Calculated properties

methyl-terminated OSG (SiCOH) with Me/Si ≈ 0.33 (Si30C10O55H30 cell), reaction Si-O + H2S → Si-SH + H-O of one molecule with one Si-O bond, once the molecule has reacted with one 1.63 Å bond between the attacked Si (bonded to 4 O) and the leaving O (bonded to 2 Si, bond angle 126°), selected for its low transition state by r2SCAN+rVV10 (remark: the glass is a bond-switching model) → net Bader charge of the silicon atom under attack 3.13 e, Bader charge q(O) of the leaving atom -1.47 e, AIM charge on the sulfur atom from the reactant molecule -0.64 e, QTAIM charge of the transferred H atom 0.65 e
antipolar o-Hf0.5Zr0.5O2 (Pbca) with Sn substituted at 6.25% of the cation sites, polar-phase (001) in-plane lattice, ε_∥ = -2%, this phase in its lowest-energy epitaxial orientation, single quasirandom Hf15Zr15Sn2O64 supercell by PBEsol (remark: not checked against measurements) → relative energy with respect to the ferroelectric Pca2_1 film -39.0 meV per formula unit
BAs (F-43m) with Te on 6.25% of the As sites (2.3×10²¹ cm⁻³), periodic array of neutral dopants, at the undoped r2SCAN lattice, no spin-orbit coupling by HSE06 on r2SCAN geometries (remark: not checked against measurements) → number of free electrons per dopant atom 1, computed energy gap of the pure host crystal 1.820 eV
surface reaction MoF6_ads → MoF5_ads + F_ads on Mo(321) with 10.8 × 10¹⁴ cm⁻² of preadsorbed NH, surface cell area 1.11 nm² by rev-vdW-DF2 (remark: the layer rearranges into a higher form than its reference, and a lower one may exist; further bonds break past the saddle) → d(Mo–F) at the transition state for the bond being cleaved 2.79 Å, ν‡ (magnitude of the imaginary frequency, fixed slab) 10 cm⁻¹, total net Bader charge of the adsorbed species in the TS geometry -1.92 e, ΔE_ZPE‡ for the forward reaction 0.02 eV
ZrCl2* + H* → ZrCl* + HCl* on Al-terminated D0₂₃-ZrAl3(110) by harmonic transition-state theory on RPBE//rev-vdW-DF2 → log10(k_rev/s⁻¹) at 300 °C, per site at unit coverages 11.4
gas-phase dissociative ionization e⁻ + SiF3(hmds) → SiF2(hmds)⁺ (rearranged) + F + 2 e⁻, hmds: bis(trimethylsilyl)amido by PBE0-D3(BJ)//ωB97X-D3(BJ) (remark: not checked against measurements) → 0 K thermochemical threshold energy 12.20 eV
threefold-coordinated Si atom with one dangling bond and three O neighbours, near the interface between SiO2 and Si0.75Ge0.25(001) strained to the Si lattice, 3.6 Å into the amorphous SiO2 from interface 2, total charge 0, reaction: Si• + H2S → Si-SH + H by r2SCAN + harmonic transition-state theory (remark: one path at one site in one model; only H's modes are counted, with one too many at the saddle; no tunnelling; not checked against measurements) → k_r,H/k_r,D at 125 °C 0.9, k_r,H/k_r,D at 400 °C 1.0
amorphous mixed oxide of indium, gallium and zinc in the atomic proportions 1:1:2, Zn atom (bonded to 4 O; 3.83 Å from the defect) at an O vacancy (charge +2; the missing O was bonded to 2 In and 2 Zn; nearest metals Zn at 1.8 Å, In at 2.3 Å, In at 2.3 Å, Zn at 2.8 Å and Ga at 3.3 Å) by r2SCAN (remark: not checked against measurements; a learned potential made the glass; without the cell's charged background, about 0.2 eV higher per unit of positive charge; with the core hole its sign may differ) → Zn 1s binding energy shift in the initial-state approximation, relative to the Zn mean in the pristine film 0.35 eV, initial-state Zn 1s core-level binding energy shift relative to the same atom in the defect-free structure -0.01 eV
ZnO (P63mc) with Hf on 6.25% of the Zn sites (2.6×10²¹ cm⁻³), periodic array of neutral dopants, at the undoped r2SCAN lattice, site symmetry 3m, no spin-orbit coupling by HSE06 on r2SCAN geometries (remark: not checked against measurements; another form is close in energy, and other methods may prefer it) → number of free electrons per dopant atom 2
BiSbTe3 (No. 10), point defect Hf_Sb, ordered phase of the alloy by DD-RSH-CAM + a hydrogenic model with r2SCAN's band mass (remark: an unsure finite-size correction; spin-orbit coupling matters here, and is left out; less sure for a partly filled d or f shell; this method missed its lab check) → trap level E_t − E_v (1+/0) 0.47 eV, trap depth E_c − E_t (1+/0) 0.00 eV
zincblende Si0.5Ge0.5, Sn_Ge-H_i pair, an ordered alloy, charge 0, spin 1/2, about C3v symmetry, nucleus: Ge with 4 Si at 2.39 to 2.41 Å and 1 H at 2.74 Å, 3.88 Å from the atom with the most spin, mean of 3 alike by HSE06 (remark: this charge is never the stable one; sensitive to the k-mesh) → Voronoi spin population of the atom 0.034 electrons, s-projected spin magnetization within the atom's PAW sphere 0.004 electrons, site-projected net spin of p character (PAW sphere) 0.019 electrons, d contribution to the site's PAW-sphere spin magnetisation 0.001 electrons
Ru2Al3 (No. 139), P interstitial migration, highest TS for 3D diffusion, P coordination: 2 Al + 4 Ru, off-lattice host Al by r2SCAN → partial charge on phosphorus from Bader analysis -0.97 e, P Bader volume 14.2 Å^3